{"compound": "Bi2NbO5", "space_group": "P-1, No. 2", "method": "r2SCAN+rVV10", "E_f [eV atom⁻¹]": -2.02}
{"compound": "Rb7LiGe6Si2", "space_group": "Pa-3, No. 205", "method": "DFT (r2SCAN)", "E_f [eV atom⁻¹]": -0.27}
{"compound": "Sc5Sn3", "space_group": "P63/mcm, No. 193", "method": "DFT (r2SCAN)", "total magnetic moment per atom [μB per atom]": 0.00}
{"compound": "ZrTi2O5", "space_group": "Cmc21, No. 36", "method": "r2SCAN+U", "total magnetic moment per atom [μB per atom]": 0.00}